Simulation summary

| compound | symmetry | theory | density [g/cm³] | energy above competing phases [meV/atom] | cohesive energy [eV/atom] | states at Fermi level [per eV per atom] |
|---|---|---|---|---|---|---|
| Pd2SbTe | No. 187 | r²SCAN+rVV10 | 9.15 | 12 | 3.95 | 0.48 |